Computed values

NbMnFeAl (F-43m) was studied in mBEEF, where its N(E) within ~0.4 eV of E$_F$ equals 0.609 states/eV per atom, its electron spin polarization in an energy window around E$_F$ equals -26.20 % and its maximum local spin moment equals 3.493 Bohr magnetons.
A neutral phosphorus vacancy (VP) (next to 2 Nb and 4 Ta) in TaNbMoP$_3$ (Amm2) (30-atom host supercell) was studied in r2SCAN+SOC, where its N(E) within ~0.4 eV of E$_F$ equals 0.388 states/eV per atom.
Within PBEsol, a neutral magnesium vacancy (VMg) in MgHfNi$_4$ (F$\bar{4}$3m) (24-atom host supercell) is found to have a N(E) within ~0.4 eV of E$_F$ of 0.787 states/eV per atom.
Neutral antisite tantalum on the tungsten sublattice (TaW) in TaW$_2$MoSi$_8$ (C2/m) (36-atom host supercell) was studied in HSE06, where its N(E) within ~0.4 eV of E$_F$ equals 0.181 states/eV per atom.
Within HSE12s, a zinc-for-germanium substitution (ZnGe) in Y$_5$Ge$_3$ (P6$_3$/mcm) (substitution level 1/12) is found to have a N(E) within ~0.4 eV of E$_F$ of 0.488 states/eV per atom.
Neutral antisite antimony on the gallium sublattice (SbGa) in GaBAsSb (Pmm2) (32-atom host supercell) was studied in optB88-vdW, where its N(E) within ~0.4 eV of E$_F$ equals 0.181 states/eV per atom.
Ca$_3$Sn (P6$_3$/m) was studied in r2SCAN+D3(BJ)-ATM+SOC, where its N(E) within ~0.4 eV of E$_F$ equals 0.385 states/eV per atom.
A phosphorus-for-tellurium substitution (PTe) (site 1 of 2) in Sc$_5$BiTe$_4$ (C2/m) (substitution level 1/12) was studied in LDA, where its N(E) within ~0.4 eV of E$_F$ equals 0.641 states/eV per atom.
Within mBEEF, neutral hydrogen at an interstitial site (H$_\text{i}$) in Ba$_3$Pd$_4$Au$_4$ (I$\bar{4}$2m) (33-atom host supercell) is found to have a N(E) within ~0.4 eV of E$_F$ of 0.216 states/eV per atom.
Within r2SCAN+D3(BJ), Hf$_2$TaS$_5$Te (P1) (remark: doubtful: the cell's symmetry or starting geometry may have kept it from a lower structure) is found to have a N(E) within ~0.4 eV of E$_F$ of 0.328 states/eV per atom.
Zr$_5$Sn$_3$P (P6$_3$/mcm) was studied in r2SCAN+SOC, where its N(E) within ~0.4 eV of E$_F$ equals 0.489 states/eV per atom.
A neutral Ca vacancy in CaIrNi (C2/m) (36-atom cell) was studied in r2SCAN+SOC, where its N(E) within ~0.4 eV of E$_F$ equals 0.767 states/eV per atom.
Hf substituting for Mo in MoP (P3m1) (1 in 18) was studied in PBEsol, where its N(E) within ~0.4 eV of E$_F$ equals 0.420 states/eV per atom.
A bismuth-for-titanium substitution (BiTi) in CdI2-type titanium ditelluride (substitution level 1/9) was studied in optB88-vdW, where its N(E) within ~0.4 eV of E$_F$ equals 0.513 states/eV per atom.
Within PBEsol, a neutral titanium vacancy (VTi) (13-fold site) in Ti$_4$MnCu (P4/mmm) (24-atom host supercell) is found to have a N(E) within ~0.4 eV of E$_F$ of 1.324 states/eV per atom, an electron spin polarization in an energy window around E$_F$ of -9.28 %, a total magnetic moment per cell of 2.981 Bohr magnetons and a maximum local spin moment of 0.727 Bohr magnetons.
Neutral antisite zinc on the niobium sublattice (ZnNb) in Ti$_4$Nb$_4$Zn (I4/mmm) (27-atom host supercell) was studied in vdW-DF3-opt2, where its N(E) within ~0.4 eV of E$_F$ equals 1.205 states/eV per atom.
A neutral strontium vacancy (VSr) in Sr$_2$Ir$_2$O$_7$ (Fd$\bar{3}$m) (44-atom host supercell) was studied in PBEsol, where its N(E) within ~0.4 eV of E$_F$ equals 0.695 states/eV per atom, its electron spin polarization in an energy window around E$_F$ equals -11.55 % and its maximum local spin moment equals 0.535 Bohr magnetons.
An oxygen-for-nitrogen substitution (O$_\text{N}$) in V$_4$In$_2$CN (P$\bar{3}$m1) (substitution level 1/4) was studied in r2SCAN, where its N(E) within ~0.4 eV of E$_F$ equals 0.776 states/eV per atom.
Hf substituting for Zr in CrB-type ZrAl (Cmcm) (1 in 12) was studied in optB88-vdW, where its N(E) within ~0.4 eV of E$_F$ equals 0.847 states/eV per atom.
Fe$_6$Co$_4$PdNi (P4mm) was studied in WC, where its N(E) within ~0.4 eV of E$_F$ equals 0.934 states/eV per atom, its electron spin polarization in an energy window around E$_F$ equals -63.61 % and its maximum local spin moment equals 2.819 Bohr magnetons.
Neutral antisite zinc on the hafnium sublattice (Zn$_\text{Hf}$) in Hf$_2$VZn (P4/mmm) (32-atom host supercell) was studied in PBEsol (remark: doubtful), where its N(E) within ~0.4 eV of E$_F$ equals 1.139 states/eV per atom, its electron spin polarization in an energy window around E$_F$ equals -1.10 %, its total magnetic moment per cell equals 0.692 Bohr magnetons and its maximum local spin moment equals 0.826 Bohr magnetons.
Sr$_4$Mg$_3$ (Cmmm) was studied in HSE12, where its N(E) within ~0.4 eV of E$_F$ equals 0.825 states/eV per atom.
Mg$_2$La$_4$HgSn (Pmmm) was studied in PBEsol, where its N(E) within ~0.4 eV of E$_F$ equals 0.986 states/eV per atom, its Hill-averaged shear modulus G$_H$ equals 19.62 GPa, its Hill-averaged Young's modulus equals 51.35 GPa, its VRH Poisson's ratio equals 0.308, its polycrystalline P-wave velocity equals 3.288 km s⁻¹ and its polycrystalline shear wave velocity equals 1.730 km s⁻¹.
A15 Cr3Rh (Pm-3n) was studied in r2SCAN+rVV10, where its N(E) within ~0.4 eV of E$_F$ equals 1.362 states/eV per atom.